We ran harmonic transition-state theory on optB88-vdW//rev-vdW-DF2 on the elementary step Mo(CO)₆* → Mo(CO)₅* + CO* on Mo(110) at an O precoverage of 11.4 nm⁻² (supercell area of 1.75 nm²) (remark: the same calculation in rev-vdW-DF2 missed its lab check on clean surfaces' barriers; the layer has a lower arrangement that the search missed; the layer rearranges into a higher form than its reference, and a lower one may exist; may be too fast, as any rise to the separated fragments isn't counted) and found that its base-10 logarithm of the reaction probability per incident gas molecule at 300 °C, if not blocked by the layer is -3.0. When the reaction Ru(C6H6)(chd)* → Ru(cyclo[CCHCHCHCHCH])(chd)* + H* on Ru(0001) precovered with 1.3 chd per nm² (1.59 nm² cell, chd: 1,3-cyclohexadiene) is calculated with harmonic transition-state theory on r²SCAN+rVV10//rev-vdW-DF2 (remark: the same calculation in rev-vdW-DF2 missed its lab check on clean surfaces' barriers; the search may have missed a lower arrangement of the layer; any barrier to entering the layer is left out; may be too fast, as any rise to the separated fragments isn't counted), the base-10 logarithm of the reaction probability per incident gas molecule at 300 °C, if not blocked by the layer is 0.0. When the reaction C2H2* → 2 CH* on Rh(111) precovered with 4.0 I per nm² (1.01 nm² cell) is calculated with harmonic transition-state theory on RPBE//rev-vdW-DF2 (remark: any barrier to entering the layer is left out; only an estimate, as no saddle converged), the base-10 logarithm of the reaction probability per incident gas molecule at 300 °C, if not blocked by the layer is 0.0. When the reaction Ir(EtCp)(cod)* → Ir(EtCp)* + cod* on Ir(111) precovered with 7.4 O per nm² (1.61 nm² cell, cod: 1,5-cyclooctadiene) is calculated with harmonic transition-state theory on RPBE//rev-vdW-DF2 (remark: DFT didn't follow the whole path; may be too fast, as any rise to the separated fragments isn't counted), the base-10 logarithm of the reaction probability per incident gas molecule at 300 °C, if not blocked by the layer is -24.3.